First-principles data

single cobalt atom on free-standing graphene with a divacancy whose 4 rim carbons each carry one H by HSE06+rVV10 on r2SCAN+rVV10 geometries (remark: not checked against measurements; a trap on the path costs more to leave; assumes that the spin changes freely) → penetration barrier through the sheet from the landing site 1.36 eV
gas-phase ion-pair formation e⁻ + SnH2(PMe3) → SnH2⁻ + PMe3⁺ + e⁻ by r2SCAN-D4//ωB97X-D3(BJ) (remark: not checked against measurements) → thermochemical reaction threshold ΔE(0 K) 7.49 eV
O vacancy in amorphous In–Ga–Zn–O with a cation ratio In:Ga:Zn of 4:1:1, 174-atom cell, configuration 5 by HSE06 + transition-state theory with r2SCAN prefactors (remark: a learned potential made the glass; not checked against measurements; the highest saddle's energy is only estimated; a lower path may be missing) → common logarithm of the defect's diffusion coefficient in cm² s⁻¹, charge state +2, 100 °C -22.4, common logarithm of the defect's diffusion coefficient in cm² s⁻¹, charge state +2, 200 °C -17.6, common logarithm of the defect's diffusion coefficient in cm² s⁻¹, charge state +2, 300 °C -14.6, common logarithm of the defect's diffusion coefficient in cm² s⁻¹, charge state +2, 400 °C -12.4
the reaction Ru(acac)* → Ru* + acac* on Ru(10-15), acac: acetylacetonate by rev-vdW-DF2 (remark: this method puts whole depositions too far uphill) → reaction energy at infinite separation of the adsorbed species -0.09 eV